DFT results

Calculations on Li3AgCl4 (R3m, #160) with DFT (PBEsol) yield a θD from the mean sound velocity of 181.6 K. With DFT (PBEsol), we obtain for LaInHgS3 (Cmcm) a θD from the mean sound velocity of 167.2 K.